First-principles data

Task: estimate the TASK result for defect complex of an oxygen vacancy and an added nitrogen atom near the a-HfO2/a-In2O3 heterointerface (distance from interface 1 into the amorphous HfO2: 1.0 Å) (remark: one site in one model; shallow levels aren't counted; the defect moves or rebonds away from this site; includes a wider rearrangement of the stack; a more oxidized form may be more stable).
Answer: stable charge with the Fermi level at the VBM of amorphous In2O3 5 e